Computed values

formula; space group; case; method; remark; result
gas-phase dissociative electron attachment e⁻ + TeH(OtBu) → TeH + OtBu⁻; -; -; r2SCAN-D4//ωB97X-D3(BJ); not checked against measurements; thermochemical onset at 0 K 0.21 eV
adsorbate-free Co (0001) facet; -; "Co atom (in C11H10Co2O5; bonded to 4 C, and to 4 Co of the surface) of the adsorbed product of the step CCTBA → CO* + C11H10Co2O5* (CCTBA dissociates at its Co-C bond), coverage 1.19 per nm²"; PBEsol ΔSCF on r2SCAN+rVV10 geometries; "not checked against measurements; the product may have lower forms; about the mean of a spin-split line; less sure for a transition metal in a compound"; core-level Co 2p3/2 binding-energy shift (relative to Co bonded to 5 C and Co in gaseous CCTBA, after adding the adsorbate-free surface's work function) -2.76 eV
amorphous phase of In-Ga-Zn-O with 1:3:2 cation stoichiometry; -; "O atom (bonded to 1 In, 1 Ga and 1 Zn; 3.56 Å from the defect) at an O vacancy (charge 0; the missing O was bonded to 2 Ga and 1 Zn; nearest metals Ga at 1.7 Å, Ga at 1.7 Å, Zn at 2.8 Å, Ga at 3.2 Å and Ga at 3.3 Å)"; LAK on r2SCAN geometries; "such values missed their lab check; a learned potential made the glass"; ¹⁷O C_Q 4.39 MHz
amorphous phase of In-Ga-Zn-O with 2:1:3 cation stoichiometry; -; O atom (bonded to 2 In and 2 Zn at 2.04 to 2.20 Å), defect-free, quenched sample 5; LAK on r2SCAN geometries; "such values missed their lab check; a learned potential made the glass"; ¹⁷O C_Q -2.67 MHz
Al; Fm3̄m; kink in the [011]-oriented step on the (100) surface, unreconstructed, from the vicinal (29 -5 3) surface with kinks 11.4 Å apart and terraces 10.3 Å wide, mean over the Al atoms with 10 neighbours within 3.41 Å; DFT-PBEsol; -; "displacement u⊥ from the bulk lattice site (normal to the vicinal plane, positive outwards) 0.08 Å; average bond length change relative to bulk 0.4 %"
RuSi; Pm-3m; Cd on Ru's site, rich limits set by the pure elements or spontaneous vacancies, ignoring other compounds; DFT-r2SCAN; "not checked against measurements; may not be converged with the cell's size"; "dissolution energy of Cd from bulk Cd (Ru-rich) 4.10 eV; dissolution energy of Cd from bulk Cd (Si-rich) 3.83 eV"
one Sr atom on an unsupported 1H-MoS₂ monolayer in which a single Mo is replaced with Re; -; -; r2SCAN+rVV10; not checked against measurements; energy barrier for passing through the monolayer from the landing site 7.76 eV
F⁻-induced Si–N bond scission in Si(NH₂)F₂-N(SiH₃)₂ (a cluster representing silicon nitride) in water; -; 3 further explicit waters, etchant at 1 mol/L, a second alternative to the lowest path found, associative path; LC-ωPBE-D3(BJ)/SMD//B3LYP-D4; "this method missed its lab check; ωB97M-V's Si-N barriers are far below those from measured etch rates"; Δ‡G at 25 °C (greatest increase from the reactants or any preceding local minimum) 69.3 kJ mol⁻¹
H interstitial in amorphous In-Ga-Zn-O (In:Ga:Zn = 10:1:1); -; 177-atom sample no. 6; r2SCAN + transition-state theory; "a learned potential made the glass; the activation energy is too high, to judge by measurements"; "log₁₀(D / cm² s⁻¹) in charge state +1 at 100 °C -17.2; log₁₀(D / cm² s⁻¹) in charge state +1 at 200 °C -13.7"
Sn_5/GaAs(110) (clean surface); -; lowest flat-lying form; r2SCAN+rVV10; the flat form isn't level; "shortest Sn-Sn distance in the cluster 2.82 Å; shortest distance to a surface As atom 2.67 Å; overall charge state of the cluster from Bader charge analysis 1.24 e; net Hirshfeld spin moment of the cluster 0.0 μB; binding energy of the cluster to the surface, relative to the free cluster in the same frozen geometry (positive if bound) 8.30 eV"
bare (111)-oriented Rh; -; "band of the antisymmetric deformation of CH3 bonded to Al and Rh (mixed with the antisymmetric deformation of CH3 bonded to Al; the higher in wavenumber of 2 such; one mode per cell) at the reacting site before the step Cl* + AlMe2* → AlMe2Cl (earlier: AlMe2Cl monomer dissociates at its bond to Cl), 1.0 nm² cell"; rev-vdW-DF2; not checked against measurements; IR band intensity per simulation cell (electric field along the surface normal) 0.0 km/mol
HfO₂/SiO₂ bilayer on (001)-oriented Si₀.₇₅Ge₀.₂₅ epitaxially strained to the Si lattice; -; "Si atom (bonded to 1 H at 1.48 Å, 2 Si at 2.32 to 2.33 Å and 1 Ge at 2.38 Å; bonded to the added H; 1.6 Å into the Si0.75Ge0.25 from the Si0.75Ge0.25/SiO2 interface at the channel's upper face) at a Si vacancy with added 2 H (charge 0; 2.5 Å into the Si0.75Ge0.25 from the Si0.75Ge0.25/SiO2 interface at the channel's upper face) in a stack"; DFT-HSE06; "one small model of the interface; the alloy is an ordered stand-in"; net charge on Si from ground-state IAO population analysis 0.04 e
aqueous-phase scission of the silicon–oxygen bond in Si(OSiH₃)F₂-OSiH₃ (a molecular model for SiO₂) by H₃PO₄; -; 6 further explicit waters, etchant at 1 mol/L, associative path; ωB97M-V/C-PCM//B3LYP-D4; "this method missed its lab check; the change with temperature is unreliable"; "lg(k/s⁻¹) per bond from Eyring theory at 80 °C and c(etchant) = 1 mol/L -3.2; lg(k/s⁻¹) per bond from Eyring theory at 160 °C and c(etchant) = 1 mol/L -2.5"
Cl solute at the Σ5 (310)[001] STGB in bcc W; -; substituting for W, 3.15 solute atoms per nm²; LAK + Landauer transport; "the same calculation in r2SCAN missed its lab check on pure metals' clean boundaries; the solute changed the boundary's structure; may not be converged"; "excess specific resistance relative to the clean boundary 0.86 fΩ m²; area-specific resistance 2.14 fΩ m²; mean reflection coefficient for electrons 62.1 %; area-normalized Landauer conductance 0.2902 ×10¹⁵ S/m²"
otherwise bare GaAs(110); -; reaction CH3* + H* → CH4(g) (recombinative desorption) at two bonded surface atoms (Ga-CH3 and N-H), 1.35 nm² cell; ωB97M-V//r2SCAN+rVV10; not checked against measurements; "net reaction energy to the desorbed, separated products 1.01 eV; E_rxn, adsorbed final state, no desorption 0.78 eV; energy needed to release the adsorbed product into the gas phase 0.23 eV"
α-cristobalite SiO₂(101) slab bearing 4.9 single silanols (≡Si-OH) per square nanometer of surface; -; "band of the bend of OH bonded to Hf and Si (the lower in wavenumber of 2 such; one mode per cell) at the reacting site before the step Hf-O-H* + AlMe3 → Hf-O-AlMe2* + CH4 (earlier: HfCl4 binds at O-H and loses Cl as HCl, then H2O replaces the grafted group's Cl with OH, releasing HCl (three times)), 1.6 nm² cell"; rev-vdW-DF2; "such values missed their lab check in r2SCAN+rVV10; less sure, as it couples to atoms that were held"; harmonic vibrational frequency 498 1/cm